Calculated properties

With HISS, we obtain for Ta3Li2 in I4/mmm an electronic density of states near the Fermi level (within about 0.2 eV) of 0.558 states/eV per atom.
Calculations on Ca4AsSbO in I4mm with GGA-PBEsol yield a Debye temperature from elastic wave velocities of 361.1 K.
Calculations on LuScIn2N4 in P2/m with GGA-PBEsol yield a conduction-band effective mass of 0.23 mₑ.
With OFR2, we obtain for TiSiC2 in P3m1 (-1% uniaxial strain along [0001]) an elastic strain energy of 0.659 meV/atom and an applied uniaxial stress (σ > 0 for tension) of -1.565 GPa.
Calculations on ScNiAs in F-43m ((001)-plane biaxial strain: -1%) with r2SCAN meta-GGA yield a calculated minimum vertical band gap of 1.356 eV.
Calculations on In4PTe3 in Pm-3m with DFT-LDA yield an E_f of -0.15 eV per atom.
With GGA-PBEsol, we obtain for CsRb2BiF6 in R3 (-0.5% biaxial strain in the (0001) plane) (remark: without LO-TO splitting) a highest-frequency Γ mode without LO–TO splitting of 417 cm⁻¹.
With TPSS, we obtain for Mo2Al in I4/mmm an electronic density of states near the Fermi level (within about 0.2 eV) of 0.841 states/eV per atom and an average Fermi velocity of 3.266 10⁵ m/s.